Simulation summary

Crystal	Space group	Case	Functional	Remark	Result
TaNb$_2$N$_3$	P$\bar{6}$2c	-	DFT-r2SCAN	-	density 9.912 g/cm³; mean distance to the nearest neighbour 2.089 Å; lattice constant a 5.218 Å; lattice constant c 5.808 Å; mean distance from Ta to its 3 nearest neighbours 2.166 Å; mean distance from Nb to its 3 nearest neighbours 2.108 Å
AuPd$_2$Sn$_2$Sb	R$\bar{3}$m	-	DFT-HSE06	doubtful: it includes the strain energy of another functional's geometry	formation energy -0.30 eV/atom
cubic CaNbO$_3$	-	-	DFT-HSE06	-	bulk modulus 199 GPa
GaBAsSb	Cc	-	r²SCAN-L	-	electron effective mass 0.28 m_e
InAu$_2$Sb	R$\bar{3}$m	[1$\bar{1}$00] axis strained uniaxially by +1.6%	DFT-HSE06	-	volume 23.0 Å³/atom
Mg2Cd2Se3S	P1	-	DFT-PBEsol	-	formation energy -0.87 eV/atom
Mo$_2$CGe	R3m	-	r²SCAN+SOC	-	formation energy -0.04 eV/atom
CsCd$_4$Bi$_3$	P4/mmm	-	r²SCAN+SOC	-	volume 34.6 Å³/atom
CaCd$_2$ZnTe$_4$	I$\bar{4}$	-	DFT-PBEsol	-	elastic constant C13 34.48 GPa; elastic constant C33 50.02 GPa; elastic constant C44 10.36 GPa; Poisson's ratio (Hill average) 0.392; longitudinal speed of sound in a polycrystal 3.157 km/s; transverse speed of sound in a polycrystal 1.331 km/s
In2Sn	C2/m	-	optB86b-vdW	doubtful: it includes the strain energy of another functional's geometry	formation energy 0.00 eV/atom
K$_2$InI$_5$	C2	-	CAM-B3LYP+SOC	-	bulk modulus 6 GPa
SnPbS$_2$	Pm	-	PBEsol on HSE06 bands with spin–orbit coupling	doubtful: the result may have an error that comes from the set-up or the analysis	electron mobility at 300 K (mean over directions) 550.5 cm²/(V s)